{"compound": "Ge2SnN4", "space_group": "Pm, monoclinic", "method": "PET-OMat-S (machine-learned potential)", "min. optical phonon freq. at Γ (imag. as negative) [cm-1]": 79.32}
{"compound": "SnGe2S3", "space_group": "P3m1, trigonal", "method": "DFT (PBE)", "min. optical phonon freq. at Γ (imag. as negative) [cm-1]": 53.91}
{"compound": "In6SbAs2P3", "space_group": "P31m, trigonal", "system": "-1% biaxial strain in the (0001) plane", "method": "DFT (PBE)", "min. optical phonon freq. at Γ (imag. as negative) [cm-1]": 42.40}
{"compound": "MgSnO3", "space_group": "R3c, rhombohedral", "method": "rigid-ion Morse (force field)", "min. optical phonon freq. at Γ (imag. as negative) [cm-1]": 185.8}
{"compound": "ordered MgSe0.75S1.25", "space_group": "P1, triclinic", "method": "MACE-MPA-0 (machine-learned potential)", "min. optical phonon freq. at Γ (imag. as negative) [cm-1]": 33.92}
{"compound": "MoSeTe", "system": "two-dimensional structure, +1% biaxial strain in its plane", "method": "SevenNet-0 (machine-learned potential)", "min. optical phonon freq. at Γ (imag. as negative) [cm-1]": 92.09}
{"compound": "ScAlGaN3", "space_group": "P3m1, trigonal", "method": "PET-OMAD-S (machine-learned potential)", "min. optical phonon freq. at Γ (imag. as negative) [cm-1]": 140.5}
{"compound": "ordered CuI0.25Cl0.75", "space_group": "P-43m, cubic", "system": "-3% biaxial strain in the (111) plane", "method": "GFN1-xTB (tight binding)", "min. optical phonon freq. at Γ (imag. as negative) [cm-1]": 56.11}